Simulation summary

At the OFR2 level, HgSnBiSb in I2$_1$2$_1$2$_1$ shows a ΔH$_f$ of 0.08 eV atom⁻¹.